When a shorted capacitor of polar (Pca21) Hf0.5Zr0.5O2 (001) on Ti-ended TiN(111) and under Mo(110) (8 cation planes thick, ordered alloy, rock-salt TiN and bcc Mo strained to fit the film, abrupt single-domain model, polarization counted from cubic fluorite, polarized toward the top interface, planes counted from the interface that the polarization points away from) is calculated with r²SCAN+rVV10 (remark: not checked against measurements), the out-of-plane polar cation-anion offset in cation plane 2 is 0.30 Å, the out-of-plane polar cation-anion offset in cation plane 3 is 0.31 Å, the out-of-plane polar cation-anion offset in cation plane 4 is 0.31 Å, the out-of-plane polar cation-anion offset in cation plane 5 is 0.32 Å, the out-of-plane polar cation-anion offset in cation plane 6 is 0.32 Å and the out-of-plane polar cation-anion offset in cation plane 7 is 0.32 Å.